Calculated properties

HSE06 ΔSCF on r2SCAN geometries predicts that a metal with a share of the trapped electrons at interstitial H (charge -1; with two electrons trapped on metals) in amorphous phase of In-Ga-Zn-O with 2:3:1 cation stoichiometry (remark: not checked against measurements; a learned potential made the glass; some sites may ionize in a larger cell; some sites include a lasting rearrangement of the glass; most sites are probably less stable than at charge +1) has a 1σ spread of the Zn 2p core-level binding-energy shift over 4 sites where that atom is Zn of 0.44 eV. LAK ΔSCF on r2SCAN geometries gives the metal atom (of those within 4 Å) whose 1s level changes most at interstitial H (charge +1) in Ga-Zn-O in the amorphous phase (Ga:Zn at. ratio 1:2) (remark: not checked against measurements; a learned potential made the glass; some sites include a lasting rearrangement of the glass) a 1σ spread of the Zn 2p core-level binding-energy shift over 17 sites where that atom is Zn of 0.40 eV. r2SCAN ΔSCF gives the metal atom (of those within 4 Å) whose 1s level changes most at an O vacancy (charge +2) in low-density amorphous InGaZnO4 (5.24 g/cm³) (remark: not checked against measurements; a learned potential made the glass; some sites aren't minima in HSE06; most sites include a lasting rearrangement of the glass) a 1σ spread of the Zn 2p core-level binding-energy shift over 21 sites where that atom is Zn of 0.51 eV. LAK ΔSCF on r2SCAN geometries predicts that the metal atom (of those within 4 Å) whose 1s level changes most at interstitial H (charge +1) in amorphous phase of In-Ga-Zn-O with 2:1:3 cation stoichiometry (remark: not checked against measurements; a learned potential made the glass; most sites include a lasting rearrangement of the glass) has a 1σ spread of the Zn 2p core-level binding-energy shift over 13 sites where that atom is Zn of 0.22 eV.